Task: estimate the optB88-vdW//rev-vdW-DF2 result for CHCC(O)CHCHCC* on Rh(100) (remark: the same calculation in rev-vdW-DF2 missed its lab check).
Answer: reaction energy to form it from the gases CH4, H2O and H2 7.51 eV

Task: estimate the PBEsol result for polar orthorhombic (Pca21) Hf0.5Zr0.5O2 ((011) film at +1% biaxial strain, one quasi-random Hf16Zr16O64 cell, uniform polarization reversal through the tetragonal structure) (remark: not checked against measurements).
Answer: barrier height for polarization switching 62.9 meV per formula unit and spontaneous polarization Ps (half the switched charge along c) 52.0 μC cm⁻²

Task: estimate the RPBE result for chlorine solute at the Σ3[1-10](112) symmetrical tilt grain boundary in body-centered cubic tungsten (one segregated atom for every 0.74 nm² of boundary) (remark: the same calculation in r2SCAN missed its lab check).
Answer: segregation energy at the preferred site with respect to the substitutional position in bulk W (negative = exothermic) -0.76 eV

Q: What does r2SCAN+rVV10//rev-vdW-DF2 give for O-precovered Ir(111) (9.7 O per nm²) with adsorbed OOH (surface cell area 1.03 nm²) (remark: the same calculation in rev-vdW-DF2 missed its lab check on clean surfaces; the layer rearranges into a higher form than its reference, and a lower one may exist; an adsorbed state may be short-lived; the search may have missed a lower arrangement of the layer)?
A: The change in E_ads with respect to the pristine surface (positive = less strongly bound) is 0.38 eV.

Task: estimate the PBEsol ΔSCF on r2SCAN+rVV10 geometries result for a C atom (bonded to O and Ru, and to Ti of the surface; one of 2 alike) of intact adsorbed RuCpEt(CO)2 on clean TiN(100) slab (coverage = 0.86/nm2) (remark: its lab check passed, but had no case like this).
Answer: EB(C 1s) (EF = 0, calibrated to one experimental line) 285.51 eV

Task: estimate the rev-vdW-DF2 result for the reaction HCOOH* → COOH* + H* on Mo(110) precovered with 7.1 CO per nm² (1.12 nm² cell) (remark: not checked against measurements).
Answer: reaction energy with each species adsorbed separately -0.43 eV

Q: What does r2SCAN give for a Ga atom (with a share of the trapped electrons; neighbours O at 1.90, 1.99, 2.02 and 2.04 Å; nearest metal In at 2.85 Å; 1.82 Å from the defect) at an O vacancy (charge 0; the missing O was bonded to 1 In and 2 Ga; nearest metals In at 1.4 Å, Ga at 1.8 Å, Ga at 2.3 Å, In at 3.5 Å and In at 3.5 Å) in amorphous In-Ga-Zn-O (In:Ga:Zn = 3:1:1) (remark: not checked against measurements; a learned potential made the glass; it may ionize in a larger cell; with the core hole its sign may differ)?
A: The Ga 1s binding energy shift in the initial-state approximation, relative to the Ga mean in the pristine film is 0.17 eV and the initial-state chemical shift of the Ga 1s XPS binding energy from the same atom's defect-free value is 0.44 eV.

Q: What does HSE06 give for an adatom of Au on free-standing monolayer WSe2 (2H) under 4% biaxial tension (remark: such sites, shapes and spins missed their lab check)?
A: The z(Au) − z(outer atomic plane), charge state q = 0 is 2.39 angstrom, the QB(Au) at q = 0 is -0.12 e, the net magnetic moment from spin at q = -1 is 0.0 μ_B, the shortest Au–Se interatomic distance at charge -1 is 2.95 angstrom, the z(Au) − z(outer atomic plane), charge state q = -1 is 2.24 angstrom and the QB(Au) at q = -1 is -0.42 e.